Mg2Cd3Se3Te2 in R3m by PBEsol+D3(BJ) (remark: doubtful: it includes the strain energy of another functional's geometry) => energy of formation -0.6 eV per atom
Cs2HfBrI5 in I4mm by PET-MAD-S 1.6 (machine-learned potential) => energy of formation -1.7 eV per atom
Cd3MgS3Se in R3m by DFT (LDA) => energy of formation -0.8 eV per atom
TiPtS2Se2 in P-3m1 by DFT (LDA) => energy of formation -0.8 eV per atom
ilmenite-type ZnSnO3 in R-3 by MACE-MPA-0 (machine-learned potential) => energy of formation -1.7 eV per atom
Ti2WMoS2Se6 in Pmm2 by r²SCAN+D3(BJ) => energy of formation -0.9 eV per atom
K2InI5 in C2 by AM05 => energy of formation -1.1 eV per atom
CsInO2 in R3m by DFT (r2SCAN) => energy of formation -1.6 eV per atom
YRhNi in Imma by DFT (r2SCAN) => energy of formation -0.6 eV per atom
HfPtSe3Te in P3m1 by rVV10 => energy of formation -0.8 eV per atom
SnTi2O in Cmmm by DFT (PBEsol) => energy of formation -1.3 eV per atom
GeSi5C2 in Amm2 by DFT (r2SCAN) => energy of formation 0.3 eV per atom
HfZrSe2Te2 in P-3m1 by r²SCAN+rVV10 (remark: doubtful: it includes the strain energy of another functional's geometry) => energy of formation -1.3 eV per atom
In4Al2AsBi5 in P3m1 by WC (remark: doubtful: it includes the strain energy of another functional's geometry) => energy of formation 0.1 eV per atom
Ta2HfW5 in Pmm2 by DFT (PBEsol) => energy of formation 0.1 eV per atom
CsBrF2 in R-3m by PET-MAD-S 1.6 (machine-learned potential) (remark: doubtful: it relaxed to a cell whose proportions differ from the given one's by over 8%) => energy of formation -2.0 eV per atom